Within DFT (PBE), Fe6 Ga1 Sn1 [No. 123] (at 5 GPa) is found to have a magnetic moment of 1.67 μ_B/atom.
Experiment gives unstrained Fe2O3 (α (hematite), R-3c) a saturation moment per atom of 0.002 μB (in a saturating field, along perpendicular to [111], weak ferromagnetic moment of canted antiferromagnet). Within rSCAN, α-ferric oxide ((0001) in-plane biaxial strain of +4.5%) is found to have a magnetic moment of 0.00 μ_B/atom.
CsCl-type MnHg was studied in r2SCAN+rVV10, where its magnetic moment equals 0.00 μ_B/atom.
Within PBE+D3(BJ), S4 Sn1 V1 [No. 10] ((100) in-plane biaxial strain of +0.75%) (remark: not the ground state) is found to have a magnetic moment of 0.00 μ_B/atom.